First-principles data

Formula, Space group, Case, Theory, Remark, Result
FeCaF5, "P21/c, no. 14", -, r2SCAN + spin-orbit coupling, -, magnetic anisotropy constant 0.0038 MJ/m³; magnetic anisotropy energy 0.0024 meV per magnetic atom
PtPd8Ge2, "C2/m, no. 12", -, r²SCAN, -, field gradient Vzz (Pt) -3.29 ×10²¹ V/m²; field gradient's asymmetry (Pt) 0.38
AuCuBr4, "C2/c, no. 15", -, r2SCAN+rVV10, -, field gradient Vzz (Au) -3.72 ×10²¹ V/m²; field gradient's asymmetry (Au) 0.91
La5Pb3P, P63/mcm, holes, r2SCAN + spin-orbit coupling, "The undoped crystal's own electrons and holes change the coefficient by 10 μV/K or more up to 10²⁰ per cm³ at 300 K, up to 10²¹ at 600 K and up to 10²¹ at 900 K, and the second set's often at heavier doping and lower temperature too. Those values, of which some even have their sign reversed, hang on the gap, and on giving electrons and holes the same relaxation time. r2SCAN can close a real gap", Seebeck coefficient at 300 K (doping 1e+18 per cm³) -47 μV/K; Seebeck coefficient at 300 K (doping 1e+19 per cm³) -37 μV/K
AgMo(SO4)2, C2/m, -, r2SCAN+U shifted to the HSE06 gap, -, refractive index at 589 nm (at 27° from a) 1.81; refractive index at 589 nm (along b) 1.81; refractive index at 589 nm (at 27° from c) 1.84
FeMn2, "I4/mmm, no. 139", -, r2SCAN + spin-orbit coupling, -, magnetic anisotropy constant -3.03 MJ/m³; magnetic anisotropy energy -0.26 meV per magnetic atom
Mn5CrTi4, "P4/mmm, no. 123", -, r2SCAN + spin-orbit coupling, -, "orbital moments (spins along c, Cr) -0.015 μB; orbital moments (spins along a, Cr) -0.016 μB"
monolayer BiOI on AuIn2(111), -, -, r2SCAN+rVV10 with HSE06 band edges, "this method failed a lab check: a barrier's change between two contacts, against spectra", electron barrier -0.543 eV
Co8Si, "I4/mmm, no. 139", -, r2SCAN + spin-orbit coupling, -, "orbital moments (spins along c, Si) -0.003 μB"
Al2AuNi, "P4/mmm, no. 123", 197Au Mössbauer spectrum, r²SCAN, -, quadrupole splitting (Au) -0.04 mm/s; field gradient Vzz (Au) -0.38 ×10²¹ V/m²; field gradient's asymmetry (Au) 0.00
Au4IrSc5, "P4/mmm, no. 123", 193Ir Mössbauer spectrum, r²SCAN, -, quadrupole splitting (Ir) -0.30 mm/s; field gradient Vzz (Ir) -1.97 ×10²¹ V/m²; field gradient's asymmetry (Ir) 0.00
YAu2Ge2, I4/mmm, -, r²SCAN, -, field gradient Vzz (Y) -0.05 ×10²¹ V/m²; field gradient Vzz (Au) -8.90 ×10²¹ V/m²; field gradient's asymmetry (Au) 0.00; quadrupole coupling size (Au) 118 MHz; highest NQR line (Au) 58.9 MHz
IrCo2Zr3, "Cmmm, no. 65", 193Ir Mössbauer spectrum, r²SCAN, -, quadrupole splitting (Ir) 2.44 mm/s; field gradient Vzz (Ir) 15.6 ×10²¹ V/m²; field gradient's asymmetry (Ir) 0.29
Bi2Te2S on GeBi2Te4, -, -, r2SCAN+rVV10 with HSE06 band edges, -, electron barrier from the lower sheet into the upper -0.215 eV
cubic PbSe(110) covered by monoclinic Cu2SiSe3(010), -, -, r2SCAN+rVV10 with HSE06 band edges, this method missed its lab check, valence offset (film less substrate) 0.18 eV; conduction offset (film less substrate) 1.44 eV
Cu2BaO2, "I41/amd, no. 141", free holes, HSE06 + spin-orbit coupling, -, highest power factor over relaxation time (300 K) 6.9 ×10¹⁰ W/(m K² s); highest power factor over relaxation time (600 K) 13 ×10¹⁰ W/(m K² s); highest power factor over relaxation time (900 K) 18 ×10¹⁰ W/(m K² s)
RuCoMg2La6, "Fm-3m, no. 225", -, r²SCAN, -, field gradient Vzz (Ru) 0.00 ×10²¹ V/m²
Pt6SrNaB2, "P6/mmm, no. 191", -, r²SCAN, -, quadrupole coupling size (B) 0.133 MHz; highest NQR line (B) 0.066 MHz
NpNa2KI6, "R3, no. 146", -, r2SCAN+rVV10, -, energy above hull 44 meV/atom
PtCs4As2, "R-3m, no. 166", -, r2SCAN+rVV10 shifted to the HSE06 gap, -, direct absorption at 589 nm 25 per μm
K2SO3, "P-3m1, no. 164", CB electrons, HSE06 + spin-orbit coupling, -, highest power factor over relaxation time (300 K) 15 ×10¹⁰ W/(m K² s); highest power factor over relaxation time (600 K) 24 ×10¹⁰ W/(m K² s); highest power factor over relaxation time (900 K) 26 ×10¹⁰ W/(m K² s)
Ag2Ca3Sr4, "C2/m, no. 12", -, r²SCAN, -, resistivity times mean free path along worst axis 47.7 ×10⁻¹⁶ Ω m²
NiAu3Bi8, R-3, 197Au Mössbauer spectrum, r2SCAN+rVV10, -, quadrupole splitting (Au) -0.31 mm/s; field gradient Vzz (Au) -2.84 ×10²¹ V/m²; field gradient's asymmetry (Au) 0.46
Ga(010)/monolayer BiOCl junction, -, -, r2SCAN+rVV10, -, change of vacuum level on adding the sheet 0.095 eV